Simulation summary

formula, symmetry, theory, result
LiY2I3, I4/mmm, r2SCAN meta-GGA, magnetization M 0.00 Bohr magnetons per atom
Mg2GaPN4, Pmn2_1, HSE06 hybrid DFT, "minimum vertical separation between the two lowest conduction bands near the CBM (HSE06, up to 5 eV) 1.41 eV"
Li2MgSnSe4, Pmn21, r²SCAN+rVV10, cell volume per atom 25.4 Å3/atom
Rb2Y3BO4N2, R-3m, r2SCAN meta-GGA, ε_elec from r2SCAN 3.67
Zn3Al2P4, P-42c, r2SCAN meta-GGA, mass per unit volume 3.63 g cm⁻³; energy above the lowest-energy combination of other phases 105 meV/atom; cohesive energy 3.18 eV/atom; electronic density of states at the Fermi level N(E_F) 0.01 per eV per atom
ordered Ga0.5Al0.5As, Pca2_1, r²SCAN+rVV10, incompressibility 76 GPa
V12N13, P-6m2, r2SCAN meta-GGA, cell volume per atom 8.5 Å3/atom
Ba3MgSn3(001), Pmmn, r2SCAN meta-GGA, specific surface energy 0.28 J m-2
Mo2Ni21B7(100), Fm-3m, r2SCAN meta-GGA, E_vac − E_F 4.52 eV
V3Ga2N, P4_132, r2SCAN meta-GGA, heat of formation -0.69 eV/atom
ordered W0.5Mo0.5(201), Cmmm, r2SCAN meta-GGA, specific surface energy 3.70 J m-2
Cs2PbW3O12, R32, r2SCAN meta-GGA, mass per unit volume 6.98 g cm⁻³; energy above the lowest-energy combination of other phases -3 meV/atom; cohesive energy 5.62 eV/atom
TlBaMg2VO4(PO4)2, P-3, r²SCAN+rVV10, magnetization M 0.00 Bohr magnetons per atom
CsTaF6 (caesium hexafluorotantalate), R-3, r2SCAN meta-GGA, heat of formation -3.54 eV/atom
Ca2LaMg2Ge2O8(AsO4), I4_1/acd, r2SCAN meta-GGA, incompressibility 127 GPa
Zr3GaC2Bi, P3m1, r2SCAN meta-GGA, heat of formation -0.72 eV/atom